{"formula": "Bi7Ti4TaO21", "sg": "C2", "xc": "r²SCAN", "mean Bader basin volume (Bi) [Å³]": 17.8, "mean Bader basin volume (Ti) [Å³]": 7.1, "mean Bader basin volume (Ta) [Å³]": 9.2, "mean Bader basin volume (O) [Å³]": 12.8}
{"formula": "In5 Pt2 Ti4", "sg": "No. 10", "xc": "r²SCAN", "mean Bader basin volume (Ti) [Å³]": 11.8, "mean Bader basin volume (Pt) [Å³]": 22.3, "mean Bader basin volume (In) [Å³]": 23.7}